Simulation summary

| formula | space group | system | method | remark | net magnetic moment [μB per atom] |
|---|---|---|---|---|---|
| monoclinic Fe₄CoPtNi₄ | #6 | +3% biaxial strain parallel to (001) | DFT (PBEsol) | - | 1.6 |
| monoclinic manganese thiophosphate | #12 | +1% biaxial strain parallel to (001) | vdW-DF | - | 0.0 |
| rhombohedral NbV₂MoSe₆ | #146 | - | DFT (PBEsol) | - | 0.1 |
| monoclinic KNaCr₂Se₄ | #12 | FM ordering | HSEsol | - | 0.8 |
| hexagonal RbVBr₃ | #194 | - | LDA (VWN) | - | 0.6 |
| PdFe3 | C2/m | - | DFT (PBE) | not the ground state | 0.0 |
| hexagonal RhCo₄Ag | #174 | +4.5% (10-10) biaxial strain, out-of-plane dimension fixed | RPBE | - | 1.4 |
| orthorhombic RhCu | #51 | +1.2% uniaxial deformation along [010] | DFT (PBEsol) | - | 0.4 |
| tetragonal molybdenum(IV) oxide | #141 | - | SCAN | - | 0.7 |
| VOBr | - | sheet, on the lattice of TiOBr | WC | - | 0.7 |
| trigonal CoNi₂ | #164 | under +6.75% shear between [1-100] and [0001] | r2SCAN+rVV10 | - | 1.1 |
| tetragonal Fe₃Co₂ | #139 | +2.25% biaxial strain parallel to (001) | DFT (PBEsol) | doubtful | 2.3 |
| triclinic LiCuMn₂O₄ | #2 | -2.4% biaxial strain parallel to (001) | DFT (PBE) | - | 1.0 |
| Co4InFeO7 | P63/mmc | - | r2SCAN meta-GGA | - | 0.0 |
| rhombohedral MnFeCo₆Si₈ | #146 | - | DFT (PBE) | - | 0.1 |
| monoclinic Na₂MnO₂F | #12 | - | r2SCAN meta-GGA | - | 0.0 |